Simulation summary

- NaO4Pd2 (Pm): PBEsol Debye sound velocity 2.48 km s⁻¹, max. P-wave velocity V_P over all directions 6.61 km s⁻¹, lowest elastic wave velocity along any direction 1.62 km s⁻¹, polycrystalline specific acoustic impedance ρv_L 24.2 MRayl, amorphous limit of the lattice thermal conductivity at 300 K from the Cahill model 0.86 W m-1 K-1
- CoFeS4 (P2_1/c): r²SCAN (remark: metallic, and in good metals electrons carry most of the heat) Debye sound velocity 4.90 km s⁻¹, max. P-wave velocity V_P over all directions 7.95 km s⁻¹, lowest elastic wave velocity along any direction 3.98 km s⁻¹, polycrystalline specific acoustic impedance ρv_L 35.9 MRayl, amorphous limit of the lattice thermal conductivity at 300 K from the Cahill model 1.26 W m-1 K-1
- C4Li3Nb2Sc3 (P-3m1): PBEsol (remark: metallic, and in good metals electrons carry most of the heat) Debye sound velocity 2.56 km s⁻¹, max. P-wave velocity V_P over all directions 8.22 km s⁻¹, lowest elastic wave velocity along any direction 1.38 km s⁻¹, polycrystalline specific acoustic impedance ρv_L 19.0 MRayl, amorphous limit of the lattice thermal conductivity at 300 K from the Cahill model 0.92 W m-1 K-1
- Lu2I3Cl3 (R32): r²SCAN+rVV10 Debye sound velocity 0.91 km s⁻¹, max. P-wave velocity V_P over all directions 1.91 km s⁻¹, lowest elastic wave velocity along any direction 0.53 km s⁻¹, polycrystalline specific acoustic impedance ρv_L 6.4 MRayl, amorphous limit of the lattice thermal conductivity at 300 K from the Cahill model 0.15 W m-1 K-1
- NiS2Ti (P3m1): PBEsol (remark: metallic, and in good metals electrons carry most of the heat) Debye sound velocity 4.00 km s⁻¹, max. P-wave velocity V_P over all directions 7.16 km s⁻¹, lowest elastic wave velocity along any direction 3.06 km s⁻¹, polycrystalline specific acoustic impedance ρv_L 32.2 MRayl, amorphous limit of the lattice thermal conductivity at 300 K from the Cahill model 1.07 W m-1 K-1